Simulation summary

| formula | case | method | remark | result |
|---|---|---|---|---|
| clean AlN(101̄0) surface | surface Al atom (bonded to 3 N, and to Cl of the adsorbate; level with the adsorbate-free surface's top heavy atom; Al-N 1.88 to 1.94 Å, Al-adsorbate Cl 2.33 Å; one of 2 alike) beside the adsorbed product of the step TiCl4 → TiCl3* + Cl*, coverage 1.08 per nm² | r²SCAN on r²SCAN+rVV10 geometries | the product may have lower forms | ground-state Bader charge of Al 2.40 e; Bader atomic charge q(Al) in the core-hole final state, hole charge counted 2.56 e; difference between the highest and lowest initial-state Al 2p3/2 shifts of like atoms 0.16 eV |
| clean α-Al₂O₃(0001) slab | surface Al atom (bonded to 4 O; 1.9 Å below the adsorbate-free surface's top heavy atom) beside the adsorbed product of the step SiCl3* → SiCl2* + Cl* (earlier: Si2Cl6 dissociates at its bond to SiCl3; SiCl3 = trichlorosilyl), coverage 0.73 per nm² | r²SCAN on r²SCAN+rVV10 geometries | the product may have lower forms | ground-state Bader charge of Al 2.48 e; Bader atomic charge q(Al) in the core-hole final state, hole charge counted 2.91 e |